| Crystal | Space group | System | Theory | Result | measured |
|---|---|---|---|---|---|
| CO$_{2}$ | P4$_{2}$/mnm, tetragonal | P = 0.5 GPa | HSE06+D3 | c lattice constant 4.744 angstrom; density ρ 1.703 g/cm³; mean nearest-neighbour (NN) spacing 1.162 angstrom; minimum distance from O to its nearest neighbors 1.162 angstrom; longest O–neighbour distance in the first coordination sphere 1.162 angstrom; volume strain ε$_{V}$ -5.664 % | CO2 (solid, Pa-3) at ambient pressure: density 1.565 g/cm³ (193 K) |
| HfGe | Pnma | - | PET-OMat-S (machine-learned potential) | bulk elastic modulus 123 GPa | - |
| TiZr$_{6}$Bi | P$\bar{3}$, trigonal | - | r²SCAN+D3(BJ)-ATM | calculated bandgap energy 0.00 eV | - |
| Mg$_{3}$Sn$_{4}$GeO$_{8}$ | Pm, monoclinic | P = 4.5 GPa | HSE06 | calculated min. direct gap 1.113 eV | - |